Ru3NiSi8 (Cmmm) by PW91 => ΔE_f -0.25 eV per atom
InGa3As3Sb (Amm2) by DFT (PBEsol) (remark: without LO-TO splitting) => highest-frequency Γ mode without LO–TO splitting 254 1/cm
MgCdZn3S5 (R3m) by rSCAN => m_e* 0.21 m_e
cubic calcium zirconate (Pm-3m), under 4.5 GPa pressure by DFT (PBEsol) (remark: without LO-TO splitting) => highest-frequency Γ mode without LO–TO splitting 647 1/cm